DFT results

Crystal; Symmetry; Theory; Remark; Result
ordered Mg0.2Cd0.8Te; R3m; r2SCAN with spin–orbit coupling; -; "intrinsic carrier conc. (T = 600 K) 1.3e+14 cm^-3; intrinsic carrier conc. (T = 900 K) 1.2e+16 cm^-3"
Ba2SiN2; Cmce; r2SCAN with spin–orbit coupling; The undoped crystal's own electrons and holes change the coefficient by 10 μV/K or more up to 10²⁰ per cm³ at 300 K, up to 10²⁰ at 600 K and up to 10²¹ at 900 K, and the second set's often at heavier doping and lower temperature too. Those values, of which some even have their sign reversed, hang on the overlap, and on giving electrons and holes the same relaxation time. r2SCAN can close a real gap; "intrinsic carrier conc. (T = 300 K) 4.9e+19 cm^-3; intrinsic carrier conc. (T = 600 K) 1.4e+20 cm^-3; intrinsic carrier conc. (T = 900 K) 2.4e+20 cm^-3"
Pt3Cs2Se4; Fmmm; r2SCAN with spin–orbit coupling; -; intrinsic carrier conc. (T = 900 K) 4.6e+16 cm^-3
delafossite CuInO2; R-3m; HSE06 with spin–orbit coupling; -; intrinsic carrier conc. (T = 900 K) 6.6e+15 cm^-3
Mg2Ba2As3; C2/m; HSE06 with spin–orbit coupling; -; "intrinsic carrier conc. (T = 600 K) 2e+16 cm^-3; intrinsic carrier conc. (T = 900 K) 6.3e+17 cm^-3"
SrGaSbO; P63mc; r2SCAN with spin–orbit coupling; -; "intrinsic carrier conc. (T = 600 K) 5e+14 cm^-3; intrinsic carrier conc. (T = 900 K) 4.9e+16 cm^-3"
ordered GeSe0.5S0.5; R3m; r2SCAN with spin–orbit coupling; The undoped crystal's own electrons and holes change the coefficient by 10 μV/K or more up to 10¹⁹ per cm³ at 600 K and up to 10²⁰ at 900 K, and the second set's often at heavier doping and lower temperature too. Those values, of which some even have their sign reversed, hang on the gap, and on giving electrons and holes the same relaxation time. r2SCAN usually makes a gap too narrow. HSE06 gives these bands a gap of 0.64 eV; "intrinsic carrier conc. (T = 300 K) 1.7e+16 cm^-3; intrinsic carrier conc. (T = 600 K) 1.9e+18 cm^-3; intrinsic carrier conc. (T = 900 K) 1.2e+19 cm^-3"
Ca3Al2P4; C2/c; HSE06 with spin–orbit coupling; -; intrinsic carrier conc. (T = 900 K) 3.6e+14 cm^-3